Compound & Space group & Case & expt. & Method & Remark & Result \\
\hline
PbSnSTe & Cm, monoclinic & (010) face, thickness t = 10.7 Å & - & r2SCAN & - & surface energy σ 0.31 J m-2 \\
AgGaS$_2$ (silver gallium sulfide) & Fdd2, orthorhombic & - & AgGaS2 (chalcopyrite, I-42d): band gap = 2.76 eV & rMS-RPBEl & - & theoretical bandgap energy 1.39 eV \\
CsCu$_5$Se$_3$ & Pmma, orthorhombic & (100) face, thickness t = 14.9 Å & - & r2SCAN & - & surface energy σ 0.46 J m-2 \\
Be3CdZn3S7 & R3m & neutral Zn vacancy (site 2 of 3), 42-atom cell & - & BEEF-vdW & doubtful: the moment doesn't fit the electron count, so bands are partly filled on this k-mesh & total magnetic moment per cell 0.792 μB; maximum spin magnetic moment on a single atom 0.261 μB \\
TiV & P4/nmm, tetragonal & (001) face, thickness t = 12.9 Å & - & r2SCAN+D3(BJ) & - & near-Fermi-level density of states (DOS, window half-width ≈ 0.2 eV) 1.496 states/eV per atom \\
TiPt$_8$ & I4/mmm, tetragonal & - & - & r2SCAN+SOC & - & near-Fermi-level density of states (DOS, window half-width ≈ 0.4 eV) 0.816 states/eV per atom \\
La3In2Ga & P-3m1 & - & - & PET-OMAD-S (machine-learned potential) & - & minimum optical phonon frequency ω$_{min}$ at the Γ point (imaginary modes negative) 37.66 1/cm \\
Ti$_8$Ta$_6$Al & R$\bar{3}$, rhombohedral & - & - & HISS & - & near-Fermi-level density of states (DOS, window half-width ≈ 0.4 eV) 0.836 states/eV per atom \\
ScRu$_6$P$_4$ & P$\bar{6}$m2, hexagonal & neutral ruthenium-on-phosphorus antisite defect (6-fold site), 33-atom host supercell & - & HSE06 & - & near-Fermi-level density of states (DOS, window half-width ≈ 0.4 eV) 0.309 states/eV per atom \\
PdAu$_2$Cu$_2$Zn$_2$ & C2/m, monoclinic & (001) face, thickness t = 6.3 Å & - & optB88-vdW & - & theoretical bandgap energy 0.00 eV \\
KLi$_2$F$_3$ & I4/mmm, tetragonal & (100) face, thickness t = 3.8 Å & - & HSE06 & - & ionization potential (IP) 8.59 eV \\
Y$_2$ScAlO$_6$ & R$\bar{3}$, rhombohedral & (11$\bar{2}$0) face, thickness t = 8.2 Å & - & HSE03 & - & ionization potential (IP) 6.84 eV \\
MnC2O6 & R-3 & - & - & MS-B86bl & - & maximum spin magnetic moment on a single atom 2.799 μB \\
SrTiF$_5$ & C2/c, monoclinic & neutral titanium-on-strontium antisite defect, 28-atom host supercell & - & PBEsol & - & theoretical maximum gap around the Fermi energy 4.859 eV; theoretical HOMO-LUMO gap 0.070 eV \\
Ag$_4$Cu$_3$ & C2/m, monoclinic & (001) face, thickness t = 7.5 Å & - & PBEsol & - & surface energy σ 1.19 J m-2 \\
Sr2AgGa & Amm2 & - & - & PBEsol & - & near-Fermi-level density of states (DOS, window half-width ≈ 0.2 eV) 0.787 states/eV per atom; mean magnitude of the group velocity on the Fermi surface 3.906 10⁵ m/s; shear modulus (VRH average) 12.48 GPa; polycrystalline Young's modulus (Hill) 32.98 GPa; ν (Hill average) 0.321; longitudinal acoustic velocity (polycrystalline average) 3.127 km s⁻¹ \\